Simulation summary

According to r2SCAN, with a whole hole, lithium aluminum hydride (P2₁/c) (element: Al, hole: whole) has a first inflection of the Al K edge with a whole hole of 1562.6 eV, a first peak of the Al K edge with a whole hole of 1563.3 eV, a cross-section at the first peak of the Al K edge with a whole hole of 0.330 Mb and a tallest peak of the Al K edge with a whole hole of 1563.3 eV.